We ran DFT-r2SCAN on YP5 (space group P21/m) and found that its E_f is -0.65 eV atom⁻¹.
We ran r2SCAN+rVV10 on monoclinic Ca2ZnAsN (100) (space group P2_1/m) and found that its surface formation energy is 0.91 J m⁻².
We ran DFT-r2SCAN on orthorhombic Cd2ZnTe2Se (space group Cmc2_1) and found that its incompressibility is 47 GPa.
When CsCl-type GdCd (110) (space group Pm-3m) is calculated with DFT-r2SCAN, the workfunction is 3.49 eV.
When tetragonal Pd2Pt3 (105) (space group I4/mmm) is calculated with DFT-r2SCAN, the surface formation energy is 1.63 J m⁻².
When cubic Ta2MoRe (space group Fm-3m) is calculated with DFT-r2SCAN, the G is 124 GPa and the Young's modulus is 323 GPa.
When the (010) surface of MoAlB MAB phase (space group Cmcm) is calculated with the study of adsorption in HSE06+D4 (starting from r2SCAN's structures), the HSE06-D4 adsorption energy of CO is -1.94 eV.
We ran DFT-r2SCAN on triclinic YTi53C27N27 (space group P1) and found that its volume is 9.9 A^3/atom.
When monoclinic Zr6Ni2N (001) (space group C2/m) (no spin) is calculated with DFT-r2SCAN, the workfunction is 3.11 eV.
We ran r2SCAN+rVV10 on orthorhombic La3BiSe6 (space group Cmc2_1) and found that its static dielectric constant for point-charge screening is 17.2.
We ran r2SCAN+U on hexagonal PbNi6Mn2Te3O18 (11-21) (space group P6_3/m) (remark: may be polar) and found that its surface formation energy is 1.37 J m⁻².
We ran DFT-r2SCAN on the point defect Va_C (q = 0) in trigonal Zr2NbC3 (space group P-3m1) (C-rich) and found that its formation energy is 0.64 eV.
We ran DFT-r2SCAN on interstitial Ne in Cu7Ag (space group Fm-3m) and found that its E_b of one added Ne atom is -4.80 eV, its lattice volume expansion due to a single neon interstitial is 22.2 Å³ and its change in total magnetic moment of the cell on adding one Ne atom is 0.00 μB.
We ran DFT-r2SCAN on the (110) surface of MnSc8Al7F48 (space group P-1) and found that its surface formation energy is 0.74 J m⁻².
When tetragonal LiTi4N5 (001) (space group I4/m) is calculated with DFT-r2SCAN, the surface formation energy is 1.28 J m⁻².
When rhombohedral RbTaCl6 (space group R-3) is calculated with r2SCAN+rVV10, the volume is 26.8 A^3/atom.
When monoclinic Ag2HgSnTe3S (space group Cm) is calculated with DFT-HSE06, the computed band gap is 0.55 eV.
When tetragonal MoSi (space group P4/nmm) is calculated with RPA on RPBE's orbitals, for r2SCAN's lowest face, the surface energy γ (RPA) is 2.46 J m⁻².
When orthorhombic Ni2Ge (010) (space group Pnma) is calculated with DFT-r2SCAN, the ΔE_CO* (r2SCAN) is -1.78 eV.
When orthorhombic BaIn2 (112) (space group Imma) is calculated with DFT-r2SCAN, the workfunction is 3.20 eV.
We ran DFT-r2SCAN on K4Au7Ge2 (space group R-3m) and found that its mass per unit volume is 8.14 g/cm^3, its ΔE vs. competing phases is -16 meV per atom, its cohesive energy is 3.08 eV atom⁻¹ and its DOS at the Fermi level is 0.23 per eV per atom.
When tetragonal TiNb7 (space group I4/mmm) is calculated with DFT-r2SCAN, the incompressibility is 165 GPa.
When Zn5In2Te8 (space group I-4m2) is calculated with DFT-r2SCAN, the volume is 31.2 A^3/atom.
We ran DFT-r2SCAN on monoclinic Li4MgHg (001) (space group P2_1/m) and found that its surface formation energy is 0.62 J m⁻².
When anatase TiO2 (space group I4_1/amd) (metal: Al) is calculated with DFT-r2SCAN, the reduction potential vs. Al is 0.75 V and the Al capacity of the first reduction step is 151 mAh/g.
When Cu2MgSiS4 (space group I-42m) is calculated with r2SCAN+rVV10, the net spin moment is 0.00 μ_B/atom.
We ran r2SCAN+rVV10 on monoclinic Sr4LaO(BO3)3 (space group Cm) and found that its mass per unit volume is 4.36 g/cm^3, its ΔE vs. competing phases is 16 meV per atom and its cohesive energy is 6.48 eV atom⁻¹.
We ran DFT-r2SCAN on monoclinic Nb6C5 and found that its G is 176 GPa and its Young's modulus is 435 GPa.
We ran r2SCAN+rVV10 on tetragonal RbCdBi (space group P4/nmm) and found that its incompressibility is 22 GPa.
We ran r2SCAN+rVV10 on orthorhombic CrIn31P32 (space group Cmm2) and found that its G is 27 GPa and its Young's modulus is 71 GPa.
We ran DFT-r2SCAN on orthorhombic HoIrGe (space group Pnma) (remark: 4f levels left out) and found that its computed band gap is 0.00 eV.
When the point defect F_i in Ti2InN MAX phase is calculated with DFT-r2SCAN, the E_b of one added F atom is 2.17 eV, the lattice volume expansion due to a single fluorine interstitial is 12.6 Å³ and the change in total magnetic moment of the cell on adding one F atom is 0.00 μB.